cubic aluminum orthoarsenate (AlAsO₄) (space group F-43m)
functional: DFT-HSE06
computed bandgap: 6.18 eV